{"formula": "YPdP", "sg": "P63/mmc, no. 194", "xc": "r²SCAN", "R at λ = 450 nm [%]": 39, "R at λ = 550 nm [%]": 48, "R at λ = 633 nm [%]": 49, "R at λ = 650 nm [%]": 48}
{"formula": "Ca2Cu3AuGa4", "sg": "P-4m2", "xc": "r²SCAN", "R at λ = 450 nm [%]": 68, "R at λ = 550 nm [%]": 74, "R at λ = 633 nm [%]": 76, "R at λ = 650 nm [%]": 76}